{"compound": "monoclinic ScPtGe2As5", "space_group": "P2_1/m, No. 11", "method": "r2SCAN+rVV10", "heat of formation [eV per atom]": -0.36}
{"compound": "ScCrS3", "space_group": "P6322", "system": "(10-11) surface", "method": "DFT (r2SCAN)", "remark": "may be polar", "E_surf [J/m^2]": 0.83}